First-principles data

When Al₃As₂P [P6₃mc, No. 186] is calculated with AK13, the electron effective mass is 0.41 electron masses.
When InNaNbTe₄Tl [I222, No. 23] is calculated with DFT (PBEsol) (remark: doubtful), the electron effective mass is 0.55 electron masses.
We ran PBEsol+D3(BJ) on As₃Ge₂PZn₂ [C2, No. 5] and found that its electron effective mass is 0.05 electron masses.
We ran MGGAC on Br₂Cl₂I₄KRb₃ [P1, No. 1] (remark: doubtful) and found that its electron effective mass is 1.11 electron masses.
We ran vdW-DF3-opt1 on AgGaS₃Zn [Cm, No. 8] and found that its electron effective mass is 0.13 electron masses.
We ran hybrid DFT (HSE06) on MgS₃Te₂Zn₄ [R3m, No. 160] and found that its electron effective mass is 0.19 electron masses.
We ran DFT (r2SCAN) on CsRbS [P4/nmm, No. 129] and found that its electron effective mass is 0.37 electron masses.
We ran TASK on BaBiK [F4̄3m, No. 216] and found that its electron effective mass is 0.27 electron masses.
We ran DFT (PBEsol) on Ra3BaO4 [Cmmm] (remark: doubtful) and found that its electron effective mass is 0.49 electron masses.
We ran DFT-LDA on In4AlSbP4 [Imm2] and found that its electron effective mass is 0.06 electron masses.
We ran WC on Al2TeSSe [Cc] and found that its electron effective mass is 0.36 electron masses.
We ran DFT (r2SCAN) on Br₂Cl₄Cs₂Ge [I4/mmm, No. 139] and found that its electron effective mass is 0.59 electron masses.
We ran r2SCAN+D4 on BaI₆KRbSr [R3, No. 146] and found that its electron effective mass is 0.36 electron masses.
We ran DFT-LDA on F₃InMg [Pm3̄m, No. 221] and found that its electron effective mass is 0.37 electron masses.
When Ba₂Cl₂Te [P3̄m1, No. 164] is calculated with TASK, the electron effective mass is 0.61 electron masses.
When Ca₃Cl₃SSe₂Tl₃ [Cm, No. 8] is calculated with DFT-LDA (remark: doubtful), the electron effective mass is 1.21 electron masses.
We ran DFT (r2SCAN) on CdKNaS₂Se₂Si [P1, No. 1] and found that its electron effective mass is 0.25 electron masses.
We ran BEEF-vdW on CoNbSi [F4̄3m, No. 216] and found that its electron effective mass is 0.22 electron masses.
We ran DFT (r2SCAN) on Mg₆O₇Zn [I4/mmm, No. 139] and found that its electron effective mass is 0.45 electron masses.
When BrClH₂Pb₂Se₂ [Cm, No. 8] is calculated with rVV10, the electron effective mass is 0.55 electron masses.
When ordered Mg₀.₅Cd₀.₅O [R3m, No. 160] is calculated with DFT (r2SCAN), the electron effective mass is 0.24 electron masses.
When CdIn2SiAs4 [I-42m] is calculated with HISS+SOC, the electron effective mass is 0.07 electron masses.
We ran r2SCAN+D3(BJ) on BaCaO₆RaS [F4̄3m, No. 216] and found that its electron effective mass is 0.50 electron masses.
When AlBIn₂P₂Sb₂ [P1, No. 1] is calculated with r2SCAN+rVV10 (remark: doubtful), the electron effective mass is 0.20 electron masses.
We ran TASK on Ag₄Al₄O₃S₅ [P1, No. 1] and found that its electron effective mass is 0.36 electron masses.
When AgCl₆LiPb₂ [R3, No. 146] is calculated with TASK, the electron effective mass is 1.48 electron masses.
We ran DFT (PBEsol) on FNbO₃Rb₂ [I4mm, No. 107] (remark: doubtful) and found that its electron effective mass is 0.42 electron masses.
We ran DFT (r2SCAN) on AgZnVS4 [I-4] and found that its electron effective mass is 0.52 electron masses.
We ran DFT (PBEsol) on Al₃AsP₂ [Pmn2₁, No. 31] (remark: doubtful) and found that its electron effective mass is 0.32 electron masses.
We ran DFT (r2SCAN) on O₅Sc₂Sr₂ [C2/m, No. 12] and found that its electron effective mass is 0.91 electron masses.
We ran optB86b-vdW on Cd₅HgTe₆ [P31m, No. 157] and found that its electron effective mass is 0.03 electron masses.
When BaSr2ZnTe4 [P2/m] is calculated with DFT (r2SCAN), the electron effective mass is 0.16 electron masses.